First-principles data

B3LYP-D4/C-PCM with no outer waters predicts that aqueous [Ta(CHO2)(OH)4(H2O)] (distorted octahedral, singlet, ligand bound by 1 carboxyl O; ligand, in any protonation state: formate) has a Ta–O(carboxyl) distance of 2.128 Å, a shortest tantalum–hydroxide bond length of 1.918 Å, a maximum Ta–OH bond distance of 1.944 Å and a length of the Ta–O(aqua) bond of 2.282 Å.

r2SCAN+rVV10 predicts that polar orthorhombic (Pca21) ZrO2 with Sn on 6.25% of the cation sites (stress-free, one quasi-random Zr30Sn2O64 cell, uniform polarization reversal through the tetragonal structure) has a V/N_cation at the transition state of 34.01 Å³ and a computed electronic band gap (at the transition state) of 4.42 eV.

r2SCAN+rVV10 gives the etch step (*Br)2(*O)2HfBr2 → the surface without it + HfBr4(g) (HfBr4 leaving; once the site has reacted with 4 HBr) on bare a-HfO2 (1.19 nm² cell) (remark: it's only for a move to another site; one patch of a glass that a learned potential made; the saddle may be that of another motion) a zero-point correction to the activation barrier (from an intermediate) of -0.01 eV.

r²SCAN gives the F_O defect in amorphous InGaZnO4 with a low mass density of 4.75 g cm⁻³ (charge -1, as a fluoride ion, with two electrons trapped near it, with F bonded to Ga at 1.89 Å, In at 2.24 Å) (remark: a learned potential made the glass) a harmonic wavenumber of the highest localised defect vibration (host immobilised) of 427 cm⁻¹ and a Bader charge on that F atom of -0.80 e.

r2SCAN+rVV10 gives Zr-alloyed SrTiO3 perovskite with 1 Zr on the Ti sublattice per 4 formula units ((110) film at -2% biaxial strain, space group P1, pseudocubic axes a ≤ b) (remark: not checked against measurements; for one orientation of the dopants; the cell is polar, so this may be a frozen ferroelectric's response; omits the quantum motion that keeps real SrTiO3 non-polar; includes local shifts around the defects) a polarization estimated from nominal ionic charges of 9.4 μC/cm2.

PBEsol ΔSCF on r2SCAN+rVV10 geometries gives a C atom (bonded to 3 H and C; C-C 1.52 Å; one of 2 alike) of gaseous (di-sec-butylamino)silane (SiH3(NsBu2)) (isolated molecule) a C 1s ionization potential (IP, relative to vacuum, aligned to one experimental line) of 290.31 eV and a XPS chemical shift of C 1s vs. C bonded to 4 H in CH4(g) of -0.53 eV.

r2SCAN on r2SCAN+rVV10 geometries gives bare Cu(100) an electron work function of 4.59 eV.

r2SCAN+SOC + Boltzmann transport with a constant mean free path gives intermetallic Zr2Ni7 (C2/m, #12) (r2SCAN structure, axes a < c < b) (remark: not checked against measurements) a three-axis-averaged transverse orbital Δρ/ρ(0) at Bℓ = 100 T nm (ℓ the mean free path) of 2.5 %, a three-axis-averaged transverse orbital Δρ/ρ(0) at Bℓ = 1000 T nm (ℓ the mean free path) of 61 %, a relative resistivity change from orbital motion in a longitudinal magnetic field, averaged over three axes at Bℓ = 100 T nm of 1.1 % and a relative resistivity change from orbital motion in a longitudinal magnetic field, averaged over three axes at Bℓ = 1000 T nm of 22 %.

PBEsol ΔSCF on r2SCAN+rVV10 geometries predicts that a surface Mo atom (bonded to 10 Mo, and to Cl of the adsorbate; level with the adsorbate-free surface's top heavy atom; one of 3 alike) beside the adsorbed product of the step SiH2Cl* → SiH2* + Cl* (earlier: SiH2Cl2 dissociates at its bond to Cl) on uncovered (110) face of molybdenum (coverage 0.89 per nm²) (remark: its lab check passed, but had no case like this; the product may have lower forms) has a binding energy of the Mo 3d5/2 photoemission line (zero at the Fermi level, calibrated using one measured line) of 227.76 eV and a binding energy offset of the molybdenum 3d5/2 photoemission peak from the substrate's own peak of -0.13 eV.

transition-state theory on rev-vdW-DF2//r2SCAN+rVV10 predicts that the reaction HfCl4 → HfCl3* + Cl* at a full inhibitor layer of ethanol (bound by EtOH → C2H5O* + ½ H2; 4.2 per nm²), less one molecule per cell, on clean (111) facet of Pt (1.67 nm² cell, gas at 10 Pa) (remark: not checked against measurements; a lower path may exist; from a constrained structure, not a true saddle; the inhibitors move aside, over an unknown barrier; the product can fall back, so it assumes a further step that takes 1 s; with estimated vibrations) has a log10 of the net turnover frequency in s⁻¹ at 150 °C, neglecting competing reactions of -7.7, a log10 of the net turnover frequency in s⁻¹ at 250 °C, neglecting competing reactions of -6.3 and a log10 of the net turnover frequency in s⁻¹ at 350 °C, neglecting competing reactions of -6.9.

r2SCAN+rVV10 predicts that a surface O atom (bonded to Si, and to Ir of the adsorbate; accepting an H bond from O; 0.5 Å below the adsorbate-free surface's top heavy atom) beside the adsorbed product of the step O-H* + Ir(EtCp)(cod) → O-Ir(cod)* + EtCpH (cod = 1,5-cyclooctadiene) on α-cristobalite SiO2(101) with 4.9 single silanols per nm² (coverage 0.61 per nm²) (remark: the product may have lower forms) has an interatomic distance between bonded O and Si atoms of 1.59 Å, a surface–adsorbate O–Ir bond length of 2.06 Å and a H···A contact length of the accepted hydrogen bond (D = O) of 2.08 Å.

LAK on r2SCAN geometries gives an In atom (neighbours O at 2.08, 2.09, 2.11, 2.12 and 2.25 Å; nearest metal Ga at 3.12 Å; 4.31 Å from the defect) at an O vacancy (charge +1; the missing O was bonded to 1 In, 2 Ga and 1 Zn; nearest metals In at 1.8 Å, Ga at 2.1 Å, Zn at 2.1 Å, Ga at 2.2 Å and In at 3.8 Å) in a-InGaZnO (In:Ga:Zn = 3:1:2) (remark: not checked against measurements; a learned potential made the glass; it may ionize in a larger cell; the isotropic part lacks core polarization; this form is never the stable one in HSE06) an isotropic ¹¹⁵In HFCC of 87.0 MHz, a smallest-magnitude eigenvalue of the In-115 hyperfine matrix of 85.0 MHz, a ¹¹⁵In hyperfine coupling tensor principal component (intermediate in magnitude) of 86.0 MHz and a principal ¹¹⁵In hyperfine coupling constant of greatest magnitude of 91.0 MHz.

r²SCAN gives scandium osmium carbide (Sc3OsC4) (Immm, #71) (r2SCAN structure, axes a < b < c) a ballistic conductance per unit area across the (001) plane of 0.172 ×10¹⁵ S/m², a ballistic conductance per unit area across the (100) plane of 0.301 ×10¹⁵ S/m², a ballistic conductance per unit area across the (010) plane of 0.658 ×10¹⁵ S/m², a ballistic conductance per unit area across the (110) plane of 0.463 ×10¹⁵ S/m², a ballistic conductance per unit area across the (101) plane of 0.297 ×10¹⁵ S/m² and a ballistic conductance per unit area across the (011) plane of 0.623 ×10¹⁵ S/m².

RPBE//rev-vdW-DF2 gives the reaction Ru(tmm)(CO)* → Ru(tmm)* + CO* on Ru(10-15) (tmm: trimethylenemethane) (remark: this method puts whole depositions too far uphill) an energy of reaction with all species adsorbed separately of 0.27 eV.

r2SCAN+rVV10//rev-vdW-DF2 predicts that the reaction BHOC(CF3)(CHC(CF3)(O))* → hfac* + BH* on Rh(111) (hfac: hexafluoroacetylacetonate) (remark: not checked against measurements; the slab's lower magnetic state isn't used) has an energy of reaction with all species adsorbed separately of 0.67 eV.

r2SCAN on r2SCAN+rVV10 geometries predicts that the reaction Si-C + H2O → Si-OH + H-C of one molecule with one Si-C bond in amorphous SiOCN with 11% H (modelled as Si40O40N18C10H14) (at one 1.98 Å bond picked for a low transition state and for a low product, with the attacked Si bonded to 2 O, 1 N and 1 C, and the leaving C to 2 H and 2 Si at angles of 97°, 109° and 140° to the bond) (remark: barely checked against measurements; the glass is a bond-switching model; probably about 0.2 eV too low, to judge by coupled cluster on molecules) has an E(TS) − E(free molecule) − E(empty glass) of 0.60 eV and a reaction barrier measured from the molecule's most stable state beside the bond of 1.08 eV.

scalar-relativistic r2SCAN predicts that the S + Te system (two neutral atoms in free space) (lowest electronic state found) has a highest occupied orbital eigenvalue ε_H at 0.25 Å of -2.97 eV, a highest occupied orbital eigenvalue ε_H at 0.3 Å of -2.65 eV, a highest occupied orbital eigenvalue ε_H at 0.35 Å of -2.02 eV, a highest occupied orbital eigenvalue ε_H at 0.45 Å of -2.07 eV, a highest occupied orbital eigenvalue ε_H at 0.5 Å of -3.14 eV and a highest occupied orbital eigenvalue ε_H at 0.6 Å of -3.12 eV.

scalar-relativistic r2SCAN gives the H + Ba system (two neutral atoms in free space) (lowest electronic state found) a highest occupied orbital eigenvalue ε_H at 0.6 Å of -2.84 eV, a highest occupied orbital eigenvalue ε_H at 0.7 Å of -2.89 eV, a highest occupied orbital eigenvalue ε_H at 0.8 Å of -2.89 eV, a highest occupied orbital eigenvalue ε_H at 0.9 Å of -2.85 eV, a highest occupied orbital eigenvalue ε_H at 1 Å of -2.81 eV and a highest occupied orbital eigenvalue ε_H at 1.1 Å of -2.79 eV.

r²SCAN gives a single Cl-for-O substitution in an amorphous oxide with cation composition In:Ga:Zn = 1:3:6 (charge +1, as a chloride ion, with Cl bonded to Zn at 2.59 Å, In at 2.60 Å, In at 2.62 Å) (remark: a learned potential made the glass) a harmonic wavenumber of the highest localised defect vibration (host immobilised) of 234 cm⁻¹ and a Bader charge on that Cl atom of -0.68 e.

binary-encounter-Bethe (BEB) theory on Hartree-Fock orbitals with an ωB97M-V threshold gives gaseous AlH3(NMe3) (name: trihydrido(trimethylamine)aluminium) (remark: not checked against measurements) a maximum total electron-impact ionization cross section of 14.5 Å² and an incident electron energy at maximum ionization cross section of 69 eV.

r2SCAN+rVV10 predicts that substitutional Ca on the Li site at the 180° (11-20) domain wall of LiNbO3 (R3c) (the Y wall, charge +1, defect at (0.25, 0.25, 0.25) of the non-polar parent's rhombohedral cell, one defect per 82 Å² of wall) (remark: not checked against measurements; uncorrected for its images' field, which can attract the wall) has a ΔE‡ of the domain-wall step through the defect, easier direction of 0.121 eV, an energy barrier for the domain wall to step through the defect in the harder direction of 0.163 eV, an overall energy barrier for the domain wall to pass the defect, easier direction of 0.249 eV and an overall DW propagation barrier across the defect site (harder direction) of 0.249 eV.

DD-RSH-CAM gives Re_Zr in polar orthorhombic zirconium dioxide (remark: spin-orbit coupling matters here, and is left out; less sure for a partly filled d or f shell) a (3-/-) defect level above the top of the valence band of 5.43 eV and a (3-/-) defect level below the bottom of the conduction band of 1.03 eV.

ωB97M-V/SMD//B3LYP-D4 with 12 explicit outer waters predicts that the aqueous [NbO(C6H4O2)(OH)2(H2O)]⁻ ion (octahedral, singlet, ligand bound by 2 phenolic O; ligand, in any protonation state: catecholate) has a net IAO charge on the outer-sphere waters of -0.27 e.

LDA on r2SCAN+rVV10 geometries predicts that O substituting for N at the 180° domain wall on (10-10) in wurtzite AlN (the zigzag inversion boundary IDB*, charge +1, one defect per 185 Å² of wall) (remark: not checked against measurements; uncorrected for its images' field, which can attract the wall) has a defect–domain-wall binding energy (positive = attractive) of 0.133 eV and an abs(E_domain 1 − E_domain 2) of the defect of 0.000 eV.

PBE0-D3(BJ)//ωB97X-D3(BJ) gives the gas-phase reaction e + CH2ClI → CH2I + Cl⁺ + 2e a thermochemical threshold at 0 K of 16.30 eV.

HSE06//r2SCAN+rVV10 gives the removal of one surface atom as SiF2(g) on Cl-terminated Si(100)-(2×1), one Cl per dimer atom, after substituting F for 3.4 Cl per nm² (1.18 nm² cell) (remark: not checked against measurements; an upper bound) a lowest removal energy found among the sites, with any ligands supplied by the surface of 5.06 eV.

r²SCAN predicts that nickel monosilicide (NiSi) (Pnma, #62) (MnP-type structure, axes b < a < c, in biaxial tension in (010), equal strains in the plane, free along its normal) has an ε_zz at ε_xx = ε_yy = 4% of -6.5 %, an ε_zz at ε_xx = ε_yy = 6% of -9.8 %, an ε_zz at ε_xx = ε_yy = 8% of -13.0 %, an ε_zz at ε_xx = ε_yy = 10% of -15.4 %, an ε_zz at ε_xx = ε_yy = 12% of -17.3 % and an ε_zz at ε_xx = ε_yy = 14% of -18.9 %.

r2SCAN+rVV10 predicts that an O atom (in C5HF6O2; bonded to C; accepting an H bond from O) of reacted hexafluoroacetylacetone (enol) (split into C5HF6O2 (on Ga and O) and H (on O)) on clean β-Ga2O3(010) slab (coverage 0.73 per nm²) (remark: the surface is metastable, as it has a lower form; other products may be lower) has an interatomic distance between bonded O and C atoms of 1.22 Å, a H···A contact length of the accepted hydrogen bond (D = O) of 1.69 Å and a height above the topmost non-hydrogen atom of the adsorbate-free surface of 2.3 Å.

HSE06 gives a Si dangling bond (backed by three Si, a model of the Pb1 centre) near the interface of SiO2 on Si(001) under 1.5% biaxial compression (1.0 Å into the Si from interface 1) (remark: one site in one model) a net spin polarization N↑ − N↓ in charge state +1 of 0.00 μB, a distance from the Si atom to its nearest bonded neighbour, Si, charge state +1 of 2.254 Å and a net atomic charge on the Si atom from IAO population analysis, charge state +1 of 0.14 e.

r²SCAN predicts that an O atom (bonded to 2 In, 1 Ga and 1 Zn; 3.95 Å from the defect) at interstitial H (charge -1; as a hydroxyl; nearest metals Zn at 2.3 Å, Ga at 2.4 Å, Zn at 2.9 Å, In at 2.9 Å and Ga at 3.0 Å) in a-InGaZnO (In:Ga:Zn = 1:2:1) (remark: not checked against measurements; a learned potential made the glass; metals trap two of the electrons, and in HSE06 such forms are almost never as stable as charge +1; includes a lasting rearrangement of the glass; without the cell's charged background, about 0.2 eV higher per unit of positive charge; with the core hole its sign may differ) has an O 1s binding energy shift in the initial-state approximation, relative to the O mean in the pristine film of 0.45 eV and an initial-state O 1s core-level binding energy shift relative to the same atom in the defect-free structure of 0.04 eV.

LAK on r2SCAN geometries gives an O atom (bonded to 1 In and 3 Zn; 2.89 Å from the defect) at interstitial H (charge +1; as a hydroxyl; nearest metals Zn at 2.5 Å, Zn at 2.5 Å, In at 2.8 Å, In at 2.9 Å and In at 3.1 Å) in a-InZnO (In:Zn = 1:1) (remark: such values missed their lab check; a learned potential made the glass) a ¹⁷O quadrupolar coupling constant C_Q of -1.73 MHz.

r2SCAN+rVV10 predicts that a free-standing (101) slab of polar orthorhombic (Pca21) Hf0.5Zr0.5O2 with 6 cation layers (polar axis c, Hf and Zr in alternate planes, 1×2 cell, with 1 × (O²⁻ added on the positive face and O²⁻ taken off on the negative face) per 74 Å² cell) (remark: not checked against measurements) has a polar displacement at the film center normalized to the bulk value (along the bulk polar direction) of 114 %, a mid-film cation–anion polar displacement (in-plane magnitude) of 0.235 Å and a polar shift of the cation sublattice against the anion sublattice at the slab center, toward the positive face of 0.230 Å.